Computed values

Q: What does HSE06 hybrid DFT give for TaPt2Si3 (Pmc21)?
A: The DOS within ~0.4 eV of EF is 0.233 states/eV per atom.

Task: estimate the PET-OMat-S (machine-learned potential) result for the neutral scandium vacancy (14-fold site) in orthorhombic Sc2NiAl intermetallic (Pmm2, no. 25) (32-atom cell, from the pure elements).
Answer: defect formation energy 2.1 eV